Simulation summary

- La2SbS5Br [#62]: r2SCAN shifted to the HSE06 gap n (E ∥ a, λ = 589 nm) 2.77, real part of the refractive index for E ∥ b at 589 nm 4.59, refractive index at 589 nm for light polarized along c 2.72